First-principles data

rhombohedral P2YZr(11-20) (R-3m), slab thickness = 13.3 Å / DFT-HSE06 / near-Fermi-level density of states (DOS, window half-width ≈ 0.2 eV): 0.361 states/eV per atom